Calculations on interstitial Si in β-N4Si3 (charge +1, spin 1/2, about S6 symmetry, nucleus: N with 3 Si at 1.73 to 1.74 Å, 3.25 Å from the atom with the most spin, mean of 6 alike) with DFT-HSE06 yield a PAW-sphere p spin population of the atom of 0.008 electrons.

Calculations on the vacancy-C pair (Vac(O)–C(O)) in hafnium oxide (HfO2) [Pca21] (charge -1, spin 1/2, on the O site with 3 Hf at a mean 2.10 Å and the O site with 4 Hf at a mean 2.18 Å, about C1 symmetry, nucleus: O with 3 Hf at 2.03 to 2.15 Å, 3.24 Å from the atom with the most spin) with DFT-HSE06 (remark: this charge is never the stable one; the electron may be partly the host's own) yield a PAW-sphere p spin population of the atom of 0.016 electrons.

Calculations on the P-N pair (P(Si)–N(O)) in low quartz (O2Si) (charge +1, spin 1/2, about C1 symmetry, nucleus: O with 1 P at 1.53 Å and 1 Si at 1.67 Å, 2.52 Å from the atom with the most spin) with DFT-HSE06 yield a PAW-sphere p spin population of the atom of 0.034 electrons.

With DFT-HSE06, we obtain for a substitutional Ti impurity at the Zr site in monoclinic O2Zr (charge +2, spin 1, about C1 symmetry, nucleus: O with 1 Ti at 1.89 Å and 2 Zr at 2.21 to 2.41 Å, 2.54 Å from the atom with the most spin) (remark: a lower, rearranged state exists) a PAW-sphere p spin population of the atom of 0.251 electrons.

With DFT-HSE06, we obtain for a substitutional Mn impurity at the Ga site in monoclinic Ga2O3 (charge +1, spin 3/2, on the Ga site with 6 O at a mean 2.00 Å, about Cs symmetry, nucleus: O with 2 Ga at 1.87 Å and 1 Mn at 1.89 Å, 1.89 Å from the atom with the most spin) a PAW-sphere p spin population of the atom of 0.007 electrons.

Calculations on F on O's site next to N on O's site in wurtzite ZnO [P63mc] (charge +1, spin 1/2, about Cs symmetry, nucleus: N with 4 Zn at 1.91 to 2.04 Å, part of the defect and with the most spin) with DFT-HSE06 yield a PAW-sphere p spin population of the atom of 0.451 electrons.

Calculations on the vacancy-Al pair (Vac(O)–Al(Si)) in N2OSi2 [Cmc21] (charge 0, spin 1/2, about C1 symmetry, nucleus: N with 2 Si at 1.69 to 1.70 Å and 1 Al at 1.80 Å, 3.88 Å from the atom with the most spin) with DFT-HSE06 (remark: this charge is never the stable one) yield a PAW-sphere p spin population of the atom of 0.017 electrons.

With DFT-HSE06, we obtain for a substitutional Cu impurity at the Hf site in hafnium zirconium oxide (HfZrO4) [Pc] (polar orthorhombic phase, Hf and Zr in alternate (001) planes, charge 0, spin 3/2, about C1 symmetry, nucleus: O with 1 Cu at 1.98 Å, 1 Hf at 2.12 Å and 2 Zr at 2.14 to 2.27 Å, 1.98 Å from the atom with the most spin) (remark: a lower, rearranged state exists) a PAW-sphere p spin population of the atom of 0.167 electrons.

With DFT-HSE06, we obtain for interstitial H next to interstitial H in wurtzite AlN [P63mc] (charge -1, spin 1/2, about C3v symmetry, nucleus: N with 4 Al at 1.84 to 1.92 Å, 2.14 Å from the atom with the most spin, mean of 3 alike) (remark: this charge is never the stable one) a PAW-sphere p spin population of the atom of 0.061 electrons.

Calculations on the Zn-Al pair (Zn(Ga)–Al(Ga)) in indium gallium zinc oxide (InGaZnO4) [P2/m] (Ga and Zn ordered in rows, charge 0, spin 1/2, about Cs symmetry, nucleus: O with 1 Al at 1.84 Å and 2 Zn at 2.09 to 2.10 Å, with the most spin) with DFT-HSE06 yield a PAW-sphere p spin population of the atom of 0.630 electrons.

With DFT-HSE06, we obtain for the vacancy-vacancy pair (Vac(Ti)–Vac(O)) in rutile O2Ti (charge -1, spin 1/2, about C1 symmetry, nucleus: Ti with 6 O at 1.88 to 2.01 Å, 2.01 Å from the atom with the most spin) (remark: this charge is never the stable one) a PAW-sphere p spin population of the atom of -0.003 electrons and an atomic d spin population ρ_d (PAW sphere) of -0.029 electrons.

Calculations on a vacancy of O in alpha-Al2O3 [R-3c] (charge -1, spin 1/2, about C1 symmetry, nucleus: O with 4 Al at 1.84 to 2.04 Å, 2.04 Å from the atom with the most spin) with DFT-HSE06 (remark: this charge is never the stable one) yield a PAW-sphere p spin population of the atom of 0.025 electrons.

Calculations on a substitutional Y impurity at the In site in c-In2O3 (charge +1, spin 1/2, on the In site with 6 O at a mean 2.19 Å, about C2 symmetry, nucleus: O with 3 In at 2.15 to 2.26 Å, with the most spin, mean of 2 alike) with DFT-HSE06 yield a PAW-sphere p spin population of the atom of 0.397 electrons.